Calculated properties

[PBEsol] ordered Mg0.4Cd0.6S0.2Se0.8 (No. 160), under biaxial strain of -1.5% in the (0001) plane (remark: doubtful): mean electronic relative permittivity = 6.214, long-wavelength refractive index (mean over directions) = 2.493
[PBE0] FePTe (No. 14): lowest optical phonon at the zone centre (negative if imaginary) = 119.9 cm⁻¹
[r2SCAN] ZrV2CN2 (Imm2): density = 6.402 g/cm³, mean distance to the nearest neighbour = 2.064 Å, lattice constant a = 3.044 Å, lattice constant b = 4.272 Å, lattice constant c = 9.300 Å, mean distance from the V site to its 6 nearest neighbours = 2.140 Å
[r²SCAN+D3(BJ)] TiTeS2 (Pmn21): mean distance from Te to its nearest neighbour = 2.421 Å
[PET-OMat-S+D3(BJ) (machine-learned potential)] ordered Mg0.75Zn0.25Te (No. 215): energy of mixing from ZnTe and MgTe in the F-43m structure = 12.32 meV/atom
[PBEsol] TaV3CN (No. 44): bulk modulus = 229 GPa
[r2SCAN] InGa2Al2Sb5 (Cm): density = 5.030 g/cm³, mean distance to the nearest neighbour = 2.678 Å, lattice constant a = 22.91 Å, lattice constant b = 4.409 Å, lattice constant c = 6.230 Å, β of the conventional cell = 105.8 °
[HSE06] SrLuO4 (No. 8) (remark: doubtful: a missing or small moment may come from starting with too little spin, or none): lowest optical phonon at the zone centre (negative if imaginary) = -170.2 cm⁻¹
[r2SCAN] Pb2ZnSSe2 (No. 164): energy of formation = -0.60 eV per atom
[r2SCAN] BaIrNiAu (No. 160), with the lattice vectors of BaIrNiCu: density of states within about 0.2 eV of the Fermi level = 0.577 states/eV per atom, mean Fermi velocity = 3.399 10⁵ m/s, Drude plasma energy (mean over directions) = 3.173 eV, Drude plasma energy (in the basal plane) = 3.593 eV, Drude plasma energy (along c) = 2.094 eV, resistivity times mean free path, ρλ (mean over directions) = 23.11 10⁻¹⁶ Ω m²
[r2SCAN] AgTi4SnC2 (No. 187): volume = 14.5 Å³ per atom
[HSE06] NiPd (R-3m): density of states within about 0.2 eV of the Fermi level = 0.488 states/eV per atom, spin polarisation near the Fermi level = -54.91 %, largest spin moment on one atom = 1.249 μB